| Formula | Space group | Functional | Volume [A^3/atom] |
|---|---|---|---|
| Ga3Al2AsSb4 | Imm2 | r²SCAN | 28 |